Calculated properties

## MgCoNi2C (space group P4/mmm), sheared by +4.5% between the [100] and [001] axes
r2SCAN results
total DOS at the Fermi energy: 0.667 states/eV per atom
total energy per atom referenced to zero strain: 5.622 meV atom⁻¹
σ_shear: 3.595 GPa

## MnFeBr4, sheet
r2SCAN results
remark: doubtful: the run may have ended in a false, metastable or unconverged electronic or spin state
total DOS at the Fermi energy: 0.910 states/eV per atom
spin polarization near E_F: -100 %
largest local spin magnetic moment μ_spin: 4.460 Bohr magnetons